Calculated properties

monoclinic TiNbSe4 [P2/m, monoclinic], (001) in-plane biaxial strain of -1%
functional: r²SCAN+D3(BJ)
lattice constant a: 6.023 Å
lattice constant b: 3.468 Å
lattice constant c: 6.183 Å
density: 5.873 g/cm³
mean distance to the nearest neighbour: 2.552 Å
shortest distance from Ti to its first shell of neighbours: 2.542 Å

rhombohedral FrPtF6 [R-3m, rhombohedral], (0001) in-plane biaxial strain of -1%
functional: r²SCAN
remark: doubtful: two programs disagree under PBEsol
lattice constant a: 5.711 Å
lattice constant c: 16.02 Å

CsInO2 [R-3m]
functional: r²SCAN
lattice constant a: 3.422 Å
lattice constant c: 20.11 Å
density: 6.835 g/cm³
mean distance to the nearest neighbour: 2.443 Å
mean distance from In to its 6 nearest neighbours: 2.256 Å

Ti6PdPt [Pm-3]
functional: r²SCAN
lattice constant a: 5.032 Å
density: 7.673 g/cm³
mean distance to the nearest neighbour: 2.573 Å
shortest distance from Pt to its first shell of neighbours: 2.808 Å
longest distance from Pt to its first shell of neighbours: 2.808 Å